{"compound": "bare m-WO3(001) surface", "system": "ordered monolayer of the sulfonic acid C18H38O3S (R-SO3H → RSO3* + H*, R = octadecyl, H* on a surface anion), packing density 3.69 molecules/nm², 2 per supercell", "method": "rev-vdW-DF2", "remark": "not checked against measurements", "grafting energy per molecule from the vapour onto the ungrafted surface (favourable when negative) [eV]": -2.71, "area-normalized reaction energy with respect to the uncoated substrate and the vapor (negative values favorable) [eV/nm²]": -10.0}
{"compound": "bare m-HfO2(001) surface", "system": "ordered monolayer of the phosphonic acid C18H39O3P (R-PO(OH)2 → RPO3H* + H*, R = octadecyl, H* on a surface anion), packing density 2.53 molecules/nm², 2 per supercell", "method": "optB88-vdW on rev-vdW-DF2 geometries", "remark": "not checked against measurements; protons moved, so the layer isn't quite the equation's product; includes a rearrangement of the surface", "grafting energy per molecule from the vapour onto the ungrafted surface (favourable when negative) [eV]": -5.76}
{"compound": "β-Si3N4(0001) with 6.0 OH and 6.0 NH per nm²", "system": "ordered monolayer of the aminosilane C12H29NSi (O-H* + R-SiMe2(NMe2) → O-SiMe2R* + HNMe2, R = octyl), 2 molecules per nm², 1 per cell", "method": "r2SCAN+rVV10 on rev-vdW-DF2 geometries", "remark": "not checked against measurements", "grafting energy per molecule from the vapour onto the ungrafted surface (favourable when negative) [eV]": -1.32}
{"compound": "clean Ni(111)", "system": "ordered monolayer of the thiol C4H10S (R-SH → RS* + ½ H2, R = butyl), packing density 3.85 molecules/nm², 1 per supercell", "method": "BEEF-vdW on rev-vdW-DF2 geometries", "remark": "not checked against measurements", "grafting energy per molecule from the vapour onto the ungrafted surface (favourable when negative) [eV]": -1.37, "work function of the bare surface [eV]": 5.28}
{"compound": "clean Ta(110)", "system": "ordered monolayer of the thiol C12H26S (R-SH → RS* + ½ H2, R = dodecyl), packing density 3.72 molecules/nm², 2 per supercell", "method": "optB88-vdW on rev-vdW-DF2 geometries", "remark": "not checked against measurements", "grafting energy per molecule from the vapour onto the ungrafted surface (favourable when negative) [eV]": -4.02}
{"compound": "bare W(110)", "system": "ordered monolayer of the phosphonic acid C2H7O3P (R-PO(OH)2 → RPO3H* + ½ H2, R = ethyl), 4.72 molecules per nm², 1 per cell", "method": "optB88-vdW on rev-vdW-DF2 geometries", "remark": "not checked against measurements", "grafting energy per molecule from the vapour onto the ungrafted surface (favourable when negative) [eV]": -3.08}
{"compound": "clean (100) facet of TiN", "system": "ordered monolayer of the thiol C10H5F17S (R-SH → RS* + ½ H2, R = 1H,1H,2H,2H-perfluorodecyl), packing density 3.2 molecules/nm², 2 per supercell", "method": "r2SCAN+rVV10 on rev-vdW-DF2 geometries", "remark": "not checked against measurements", "grafting energy per molecule from the vapour onto the ungrafted surface (favourable when negative) [eV]": -2.22, "work function of the bare surface [eV]": 2.79}
{"compound": "clean α-Al2O3(0001) surface", "system": "ordered monolayer of the amine C6H7N (R-NH2 → RNH2*, R = phenyl), packing density 5.11 molecules/nm², 2 per supercell", "method": "rev-vdW-DF2", "remark": "not checked against measurements", "grafting energy per molecule from the vapour onto the ungrafted surface (favourable when negative) [eV]": -1.42, "area-normalized reaction energy with respect to the uncoated substrate and the vapor (negative values favorable) [eV/nm²]": -7.3}
{"compound": "clean Cu(111)", "system": "ordered monolayer of the carboxylic acid C13H26O2 (R-COOH → RCOO* + ½ H2, R = dodecyl), packing density 3.64 molecules/nm², 1 per supercell", "method": "optB88-vdW on rev-vdW-DF2 geometries", "remark": "not checked against measurements", "grafting energy per molecule from the vapour onto the ungrafted surface (favourable when negative) [eV]": -2.01}
{"compound": "low-cristobalite SiO2(101) with single (non-geminal) silanols at an areal density of 4.9 nm⁻²", "system": "ordered monolayer of the silanetriol C7H10O3Si (O-H* + R-Si(OH)3 → O-Si(OH)2R* + H2O, R = benzyl), packing density 2.45 molecules/nm², 1 per supercell", "method": "rev-vdW-DF2", "remark": "not checked against measurements; the silanes aren't cross-linked", "grafting energy per molecule from the vapour onto the ungrafted surface (favourable when negative) [eV]": -1.11, "area-normalized reaction energy with respect to the uncoated substrate and the vapor (negative values favorable) [eV/nm²]": -2.7}
{"compound": "bare GaN(10-10)", "system": "ordered monolayer of the thiol C18H38S (R-SH → RS* + H*, R = octadecyl, H* on a surface anion), 3.04 molecules per nm², 1 per cell", "method": "optB88-vdW on rev-vdW-DF2 geometries", "remark": "not checked against measurements", "grafting energy per molecule from the vapour onto the ungrafted surface (favourable when negative) [eV]": -4.86}
{"compound": "clean Ru(0001)", "system": "ordered monolayer of the alkyne C6H10 (R-C≡CH → RCC* + ½ H2, R = butyl), packing density 4.54 molecules/nm², 2 per supercell", "method": "r2SCAN+rVV10 on rev-vdW-DF2 geometries", "remark": "not checked against measurements", "grafting energy per molecule from the vapour onto the ungrafted surface (favourable when negative) [eV]": -2.94, "work function of the bare surface [eV]": 5.16}
{"compound": "clean TiO2 anatase (101)", "system": "ordered monolayer of the thiol C11H24S (R-SH → RS* + H*, R = undecyl, H* on a surface anion), packing density 3.45 molecules/nm², 2 per supercell", "method": "r2SCAN+rVV10 on rev-vdW-DF2 geometries", "remark": "not checked against measurements; protons moved, so the layer isn't quite the equation's product", "grafting energy per molecule from the vapour onto the ungrafted surface (favourable when negative) [eV]": -1.64}
{"compound": "clean (111) facet of Cu2O", "system": "ordered monolayer of the phosphonic acid C6H6F9O3P (R-PO(OH)2 → RPO3H* + H*, R = 1H,1H,2H,2H-perfluorohexyl, H* on a surface anion), packing density 1.61 molecules/nm², 1 per supercell", "method": "r2SCAN+rVV10 on rev-vdW-DF2 geometries", "remark": "not checked against measurements; a non-stoichiometric surface may be more stable; protons moved, so the layer isn't quite the equation's product; includes a rearrangement of the surface", "grafting energy per molecule from the vapour onto the ungrafted surface (favourable when negative) [eV]": -2.91}
{"compound": "clean Co(0001)", "system": "ordered monolayer of the amine C12H27N (R-NH2 → RNH2*, R = dodecyl), packing density 4.76 molecules/nm², 1 per supercell", "method": "r2SCAN+rVV10 on rev-vdW-DF2 geometries", "remark": "not checked against measurements", "grafting energy per molecule from the vapour onto the ungrafted surface (favourable when negative) [eV]": -1.73, "work function of the bare surface [eV]": 5.12}
{"compound": "clean Mo(110)", "system": "ordered monolayer of the phosphonic acid C2H7O3P (R-PO(OH)2 → RPO3H* + ½ H2, R = ethyl), packing density 3.58 molecules/nm², 1 per supercell", "method": "r2SCAN+rVV10 on rev-vdW-DF2 geometries", "remark": "not checked against measurements", "grafting energy per molecule from the vapour onto the ungrafted surface (favourable when negative) [eV]": -2.98, "work function of the bare surface [eV]": 4.76}
{"compound": "bare wurtzite ZnO(10-10)", "system": "ordered monolayer of the thiol C10H5F17S (R-SH → RS* + H*, R = 1H,1H,2H,2H-perfluorodecyl, H* on a surface anion), packing density 1.99 molecules/nm², 1 per supercell", "method": "optB88-vdW on rev-vdW-DF2 geometries", "remark": "not checked against measurements", "grafting energy per molecule from the vapour onto the ungrafted surface (favourable when negative) [eV]": -3.10}
{"compound": "bare Ag(111)", "system": "ordered monolayer of the thiol C6H5F9S (R-SH → RS* + ½ H2, R = 1H,1H,2H,2H-perfluorohexyl), 2.78 molecules per nm², 1 per cell", "method": "optB88-vdW on rev-vdW-DF2 geometries", "remark": "not checked against measurements; without the metal adatoms that real thiolates bind", "grafting energy per molecule from the vapour onto the ungrafted surface (favourable when negative) [eV]": -1.41}
{"compound": "bare Au(111)", "system": "ordered monolayer of the carboxylic acid C5H10O2 (R-COOH → RCOO* + ½ H2, R = butyl), 4.58 molecules per nm², 1 per cell", "method": "optB88-vdW on rev-vdW-DF2 geometries", "remark": "not checked against measurements; without the herringbone reconstruction", "grafting energy per molecule from the vapour onto the ungrafted surface (favourable when negative) [eV]": -0.21}
{"compound": "Si(100)-(2×1), with one H on each dimer atom", "system": "ordered monolayer of the alkyne C20H38 (Si-H* + R-C≡CH → Si-CH=CHR*, R = octadecyl), 3.38 molecules per nm², 2 per cell", "method": "optB88-vdW on rev-vdW-DF2 geometries", "remark": "not checked against measurements", "grafting energy per molecule from the vapour onto the ungrafted surface (favourable when negative) [eV]": -4.11}